Simulation summary

Yb₃GeO (Pnma, orthorhombic) by DFT (r2SCAN) -> minimum ytterbium–oxygen bond distance d_min 2.36 angstrom, minimum ytterbium–germanium bond distance d_min 2.95 angstrom
intermetallic Sr₄Pd (I4/mmm, tetragonal) by r2SCAN+rVV10 -> minimum strontium–palladium bond distance d_min 2.98 angstrom